Computed values

Crystal	Case	Functional	Remark	Result
gaseous HfI(NMe2)3⁻	doublet, anion of: tris(dimethylamido)iodohafnium	ωB97X-D3(BJ)	the ion is at best metastable	internuclear separation R(Hf–I) 2.902 Å; shortest center-to-ligand Hf-N distance 2.066 Å; longest Hf(center)–N(ligand) distance 2.101 Å; minimum bond angle θ(I–Hf–N) 94 deg; θ_max(I–Hf–N) 157 deg; smallest nitrogen–hafnium–nitrogen angle 95 deg
the gas-phase reaction HfI4 + cyclo[NHSiH2NHSiH2] → Hf(NHSiH2NHSiH2I)I3	second reactant: a molecular model of a silazane ring of two Si; surface modeled: silicon nitride	ωB97X-D3(BJ)	the new group bends back onto the metal, which a surface may not allow	hafnium–iodine distance across the broken bond in the product 5.75 Å; MBO of the broken Hf–I bond in the product 0.00; Hf–N internuclear separation for the product's new bond 2.03 Å; MBO of the newly formed Hf–N bond in the product 1.10; Si–I internuclear separation for the product's new bond 2.43 Å; MBO of the newly formed Si–I bond in the product 1.13